{"compound": "tetragonal La1 Ni1 O4 Sr1", "space_group": "I4mm, tetragonal", "system": "(100) slab, 9.5 Å thick film", "method": "DFT-PBEsol", "remark": "doubtful", "surface energy [J/m²]": 1.2}
{"compound": "Pd4Au3Sn2", "space_group": "C2/m", "system": "(010) surface, 4.1 Å film", "method": "PET-OMat-S (machine-learned potential)", "surface energy [J/m²]": 1.0}
{"compound": "tetragonal Ga1 Sc2 Sn3", "space_group": "I41/amd, tetragonal", "system": "(001) slab, 7.5 Å thick film", "method": "DFT-HSE06", "remark": "doubtful: it includes the strain energy of another functional's geometry", "surface energy [J/m²]": 1.0}
{"compound": "LaGa2Al4", "space_group": "Cmmm", "system": "(100) surface, 10.6 Å film", "method": "DFT (LDA)", "remark": "doubtful: it includes the strain energy of another functional's geometry", "surface energy [J/m²]": 1.0}